Q: What does DFT-PBEsol give for Ti diffusion along the Ru(0001)/N-terminated TiN(111) coincidence interface (16:13 coincidence cell, rotation angle 13.9°, TiN strained by 0.3% and 0.3%) (remark: the same calculation in r2SCAN missed its lab check; an idealized interface)?
A: The substitutional titanium energy relative to the most stable titanium state there is 0.00 eV and the energy of substitutional Ti paired with an Ru-site vacancy, relative to the lowest-energy Ti state there is 1.30 eV.

Q: What does DFT-PBEsol give for Ti diffusion along the coincidence interface of Mo(110) with Si-terminated 3C-SiC(111) (6:5 coincidence cell, rotation angle 19.5°, SiC strained by 2.3% and 0.2%) (remark: the same calculation in r2SCAN missed its lab check; an idealized interface)?
A: The substitutional titanium energy relative to the most stable titanium state there is 0.00 eV and the ΔE of the Ti interstitial or interstitialcy vs. the most stable Ti configuration there is 1.99 eV.

Q: What does DFT-r2SCAN give for Ti lattice diffusion in face-centred cubic Rh (remark: this method missed its lab check)?
A: The substitutional titanium energy relative to the most stable titanium state there is 0.00 eV and the energy of substitutional Ti paired with an Rh-site vacancy, relative to the lowest-energy Ti state there is 1.72 eV.